DFT (r2SCAN) run on La2PdAu3Sn2 (P3m1, trigonal) finished: electronic DOS at the Fermi energy = 0.64 per eV per atom